{"formula": "rock-salt hafnium mononitride", "case": "(001) slab, d_slab = 4.5 Å", "xc": "GGA-PBEsol", "average nearest-neighbor distance [angstrom]": 2.204, "distance between the top and bottom atomic planes of the slab [angstrom]": 2.316, "shortest interatomic distance [angstrom]": 2.204}
{"formula": "SiGe", "sg": "C2/c, #15", "case": "(001) slab, H-capped slab of thickness 13.9 Å", "xc": "HSE06@PBE", "VBM depth below vacuum [eV]": 5.04}
{"formula": "Ga2AlIn3Se3Te3", "case": "atomically thin sheet", "xc": "GGA-PBEsol", "average nearest-neighbor distance [angstrom]": 2.607, "z_max − z_min of the atomic positions [angstrom]": 5.210, "unit-cell parameter a [angstrom]": 6.931, "mean bond length at the Ga site for 4-fold coordination [angstrom]": 2.573, "mean bond length at the Al site for 4-fold coordination [angstrom]": 2.538}
{"formula": "Al2TeSe", "case": "sheet", "xc": "GGA-PBE", "VBM depth below vacuum [eV]": 5.47}